Simulation summary

According to SevenNet-l3i5 (machine-learned potential), cubic Ni-In-Sn compound Ni2InSn3 [Pn-3m, No. 224] has an incompressibility of 77 GPa.
According to DFT (PBEsol), the (100) surface plane of orthorhombic Pu (plutonium) [Fddd, No. 70] (9.6 Å film) has an electronic density of states near the Fermi level (within about 0.2 eV) of 3.186 states/eV per atom.
According to MN12-L, monoclinic CsKLi2Cd2O4 [Cm, No. 8] (remark: doubtful) has a hole conductivity effective mass (directional harmonic mean) of 2.000 mₑ.
According to hybrid DFT (HSE06), the (001) surface of FeNb2O6 [C2/m] (6.0 Å film) has a maximum site-projected spin moment of 3.522 μB.
At the vdW-DF level, cubic CsVN2 (cesium vanadium nitride) [Fd-3m, No. 227] shows a calculated largest energy gap near the Fermi level of 0.599 eV and a calculated gap between the highest occupied and lowest unoccupied levels of 0.599 eV.
At the rMS-RPBEl level, Fe incorporated on the Mg sublattice in tetragonal MgLa2N2 (magnesium lanthanum nitride) [I4/mmm, No. 139] (1 in 5) shows an electronic density of states near the Fermi level (within about 0.4 eV) of 0.331 states/eV per atom, a DOS spin polarization near EF of -5.24 %, a net spin magnetisation per cell of 2.679 μB and a maximum site-projected spin moment of 2.619 μB.
According to DFT (r2SCAN), Hf incorporated on the vanadium sublattice in tetragonal MgV2O4 (magnesium vanadium oxide) [I4_1/amd, No. 141] (1 in 8) (remark: doubtful: the reference from which the result counts may be unsound) has a substitutional energy of -2.55 eV.
At the hybrid DFT (HSE06) level, the (11-20) surface plane of hexagonal HfTaB4 (hafnium tantalum boride) [P6/mmm, No. 191] (9.3 Å film) shows an electronic density of states near the Fermi level (within about 0.2 eV) of 0.122 states/eV per atom.
According to DFT (PBEsol), the (110) surface of CrIr5 [P4/mmm] (7.6 Å film) has a surface energy σ of 3.40 J/m2.
According to hybrid DFT (HSE06), the (100) surface of Fr2MgF4 [I4/mmm] (6.3 Å film) has a calculated minimum direct energy gap of 5.406 eV.
According to DFT-LDA, monoclinic Zr3S2Se3Te [Cm, No. 8] (remark: doubtful: it includes the strain energy of another functional's geometry) has a formation energy from the elements of -1.37 eV atom⁻¹.
According to vdW-DF3-opt1, Y3Cu2AgAl3 [P-6] has an electronic density of states near the Fermi level (within about 0.4 eV) of 0.577 states/eV per atom.
According to DFT-LDA, a neutral Sc vacancy (next to 3 P and 3 S) in Sc8P3S4 [C2/m] (30-atom cell) has an electronic density of states near the Fermi level (within about 0.4 eV) of 0.403 states/eV per atom.
According to DFT (r2SCAN), Hg substituting for Au in Pd3Au2In3 [P63/mcm] (1 in 8) (remark: doubtful: two programs disagree under PBEsol) has a ⟨dNN⟩ (dopant site, 8-fold coordination) of 2.833 Å.
According to hybrid DFT (HSE06), a neutral As-on-P antisite defect in rhombohedral Ga2Al3PAs4 [R3m, No. 160] (70-atom cell) has a calculated largest energy gap near the Fermi level of 1.990 eV and a calculated gap between the highest occupied and lowest unoccupied levels of 1.990 eV.
According to DFT-LDA, monoclinic Hf4S5Se2Te [Cm, No. 8] (remark: doubtful: the average over energy may be far from the value at the Fermi level itself, and can even change the other way) has an electronic density of states near the Fermi level (within about 0.4 eV) of 0.150 states/eV per atom.
According to DFT (PBEsol), a neutral O interstitial in Sr3Ta4O12 [Im-3] (38-atom cell, from the pure elements) has a formation enthalpy of -2.10 eV.
According to DFT-LDA, a (001) film of YMnGe (yttrium manganese germanide) (about 14 Å thick (on the ordered crystal's own axes)) has an electronic density of states near the Fermi level (within about 0.2 eV) of 0.610 states/eV per atom, a DOS spin polarization near EF of -47.02 % and a maximum site-projected spin moment of 2.320 μB.
According to DFT (PBEsol), a (0001) film of Rh (elemental rhodium) (about 13 Å thick, with Ni for the outermost Rh) has an electronic density of states near the Fermi level (within about 0.2 eV) of 1.841 states/eV per atom, a DOS spin polarization near EF of -17.21 % and a maximum site-projected spin moment of 0.748 μB.
At the DFT (r2SCAN) level, a neutral Sc-on-As antisite defect in hexagonal Sc10Sb3As3 [P-62m, No. 189] (32-atom cell) shows a mean radial displacement of the defect's first coordination shell (positive outward) of 0.034 Å and a maximum atomic displacement in the host lattice of 0.247 Å.
At the TM level, Ga incorporated on the Zn sublattice in antiperovskite Ni3ZnC (1 in 8) (remark: doubtful: it includes the strain energy of another functional's geometry) shows a substitutional energy of -0.44 eV.
According to DFT (r2SCAN), the (010) surface plane of monoclinic In5AsSb4 [Cm, No. 8] (4.6 Å film) has a surface energy σ of 0.38 J/m2.
According to PET-OMat-S (machine-learned potential), orthorhombic Fe2PdAl2B2 (iron palladium aluminum boride) [Cmmm, No. 65] has a Hill-averaged shear modulus GH of 89.72 GPa, a Hill-averaged Young's modulus of 231.5 GPa, a polycrystalline Poisson's ratio ν (Hill average) of 0.290, a polycrystalline longitudinal sound velocity of 6.793 km/s, a polycrystalline transverse sound velocity of 3.692 km/s and a θD from elastic constants of 558.5 K.
At the DFT (PBEsol) level, Bi incorporated on the Ge sublattice in wurtz-stannite Ag2CdGeS4 (1 in 4) shows a net spin magnetisation per cell of 0.980 μB and a maximum site-projected spin moment of 0.140 μB.